DFT results

polar orthorhombic HfO2 (space group 29) with a cation-site Ti fraction of 6.25%, (111) thin film under +2% epitaxial strain, equal biaxial, one Hf30Ti2O64 SQS supercell, single-domain, Cartesian 1 along the longest lattice vector of the polar cell, 3 along +P with fluorite as the zero of polarization; GGA-PBEsol (remark: not checked against measurements); second-order elastic constant C44 81 GPa; second-order elastic constant C55 55 GPa; second-order elastic constant C66 107 GPa
Pca2_1 Hf0.5Zr0.5O2:(Y,Gd) with 3.12% Y and 3.12% Gd on the cation sublattice and 1.56% charge-compensating V_O on the O sublattice, σ = 0, Hf15Zr15YGdO63 SQS (one configuration), monodomain, direction 1 = longest axis, direction 3 = +P defined from the fluorite structure; HSE (remark: not checked against measurements); second-order elastic constant C44 88 GPa; second-order elastic constant C55 76 GPa; second-order elastic constant C66 113 GPa